{"compound": "Zr4RhGa(100)", "space_group": "I422", "system": "6.6 Å film", "method": "HSE06", "computed band gap [eV]": 0.0}